DFT results

Compound  Space group  Case  Method  Remark  Result
Hg2ZnSe3  Cc  interstitial C  r2SCAN+rVV10  -  binding energy of one added C atom -4.62 eV; volume that one added C atom takes up 8.3 Å³; change of the cell's net moment with one C atom added 0.00 μB
distorted infinite-layer CaFeO2  -  C(i)  r2SCAN+U  with one O atom pushed out of its site  binding energy of one added C atom -4.55 eV; volume that one added C atom takes up 13.6 Å³
BaCu8P4  I4/m  interstitial C  r2SCAN  -  binding energy of one added C atom -3.14 eV; volume that one added C atom takes up 5.0 Å³; change of the cell's net moment with one C atom added 0.00 μB
FeGa3  P42/mnm, tetragonal  C(i)  r2SCAN  -  binding energy of one added C atom -2.70 eV; volume that one added C atom takes up 6.7 Å³; change of the cell's net moment with one C atom added 0.00 μB
Hf3AlC2 MAX phase  -  C(i)  r2SCAN  -  binding energy of one added C atom -0.69 eV; volume that one added C atom takes up 2.7 Å³; change of the cell's net moment with one C atom added 0.00 μB
MnFe14Si  Cmmm  interstitial C  r2SCAN  -  binding energy of one added C atom -0.47 eV; volume that one added C atom takes up 6.9 Å³; change of the cell's net moment with one C atom added -0.72 μB
Zr3Pd12Zn  P4/mmm  interstitial C  r2SCAN  -  binding energy of one added C atom -2.00 eV; volume that one added C atom takes up 8.3 Å³; change of the cell's net moment with one C atom added 0.00 μB
Zr3InN  Cmcm, orthorhombic  C(i)  r2SCAN  -  binding energy of one added C atom -0.38 eV; volume that one added C atom takes up 6.3 Å³; change of the cell's net moment with one C atom added 0.00 μB
Ti3NbC  C2/m, monoclinic  C(i)  r2SCAN  -  binding energy of one added C atom 1.80 eV; volume that one added C atom takes up 6.2 Å³; change of the cell's net moment with one C atom added 0.00 μB
Hf4Co2Cd5  P2/m, monoclinic  C(i)  r2SCAN  -  binding energy of one added C atom -0.12 eV; volume that one added C atom takes up 8.5 Å³; change of the cell's net moment with one C atom added 0.00 μB
SrRh2B2  Fddd  interstitial C  r2SCAN  -  binding energy of one added C atom -1.66 eV; volume that one added C atom takes up 9.0 Å³; change of the cell's net moment with one C atom added 0.00 μB
ordered Ga0.5Al1.5O3  R-3, rhombohedral  C(i)  r2SCAN  -  binding energy of one added C atom -8.15 eV; volume that one added C atom takes up 18.3 Å³; change of the cell's net moment with one C atom added 0.00 μB
L12 Ni3Ge  Pm-3m  interstitial C  r2SCAN  -  binding energy of one added C atom -1.12 eV; volume that one added C atom takes up 9.0 Å³; change of the cell's net moment with one C atom added -1.53 μB
Nb10C7  C2/m, monoclinic  C(i)  r2SCAN  -  binding energy of one added C atom 1.53 eV; volume that one added C atom takes up 1.6 Å³; change of the cell's net moment with one C atom added 0.00 μB
Pt5In  Cmmm, orthorhombic  C(i)  r2SCAN  -  binding energy of one added C atom -1.81 eV; volume that one added C atom takes up 12.0 Å³; change of the cell's net moment with one C atom added 0.00 μB
Ti3Pd12Cd  P4/mmm  interstitial C  BEEF-vdW  -  binding energy of one added C atom -1.79 eV; volume that one added C atom takes up 8.4 Å³; change of the cell's net moment with one C atom added 0.00 μB